First-principles data

r2SCAN gives a near-interface Si dangling bond with one Ge and two Si back-bonds under HfO2/SiO2 on Si-strained Si0.75Ge0.25(001) (0.4 Å into the Si0.75Ge0.25 from interface 1, the upper (001) face of Si0.75Ge0.25 against SiO2, total charge +1, reaction: Si-H + H in a bond of the channel → bare Si + H2) (remark: one path at one site in one model; the reactants have a lower arrangement; the same calculation in HSE06 missed its lab check) a forward barrier height of 0.85 eV and a ΔE_rxn of 0.21 eV. RPBE predicts that an O vacancy near the interface of HfO2/SiO2 on Si(001) (0.3 Å into the Si from interface 1, the upper (001) face of Si against SiO2, total charge 0, reaction: Si-Si + NH3 → Si-NH2 + H-Si) (remark: one path at one site in one model; not checked against measurements) has a forward barrier height of 3.82 eV, a barrier height for the reverse reaction of 1.20 eV and a ΔE_rxn of 2.62 eV. r2SCAN predicts that a near-interface Si dangling bond with one Ge and two Si back-bonds under HfO2/SiO2 on Si-strained Si0.5Ge0.5(001) (0.6 Å into the Si0.5Ge0.5 from interface 4, the lower (001) face of Si0.5Ge0.5 against SiO2, total charge 0, reaction: Si• + H2 → Si-H + H) (remark: one path at one site in one model; the released atom ends up bonded, not free; the same calculation in HSE06 missed its lab check) has a forward barrier height of 0.99 eV. HISS gives V_O near the a-Al2O3/a-InGaZnO4 interface (2.0 Å into the amorphous Al2O3 from interface 1, total charge +1, reaction: H in the O vacancy → the vacancy + H on a nearby anion) (remark: one path at one site in one model; not checked against measurements) a forward barrier height of 2.57 eV. r2SCAN gives a Si dangling bond (backed by two Si and one O) near the interface of SiO2 on Si(001) (model 3) (0.7 Å into the Si from interface 2, total charge +1, reaction: Si-H + H on an anion → bare Si + H2) (remark: one path at one site in one model; the H2 is bound to the site; the same calculation in HSE06 missed its lab check) a forward barrier height of 0.15 eV, a barrier height for the reverse reaction of 0.06 eV and a ΔE_rxn of 0.09 eV. r2SCAN predicts that V_O near the a-SiO2/a-InGaZnO4 interface (2.2 Å into the amorphous InGaZnO4 from interface 2, total charge +1, reaction: H in the O vacancy → the vacancy + H on a nearby anion) (remark: one path at one site in one model; not checked against measurements) has a forward barrier height of 1.20 eV. r2SCAN+rVV10 gives a Si dangling bond (backed by two C and one N) near the interface of nitrided SiO2 on 4H-SiC(11-20) (0.6 Å into the 4H-SiC from interface 2, total charge 0, reaction: Si• + H2 → Si-H + H) (remark: one path at one site in one model; a doubtful saddle; no saddle lies above both ends; the same calculation in HSE06 missed its lab check) a forward barrier height of 0.46 eV. r2SCAN+rVV10 predicts that regular Zn-O bond near the a-HfO2/a-InGaZn4O7 interface (1.9 Å into the amorphous InGaZn4O7 from interface 2, total charge 0, reaction: Zn-O + H2O → Zn-OH + H-O) (remark: one path at one site in one model; not checked against measurements) has a forward barrier height of 0.85 eV, a barrier height for the reverse reaction of 0.37 eV and a ΔE_rxn of 0.48 eV.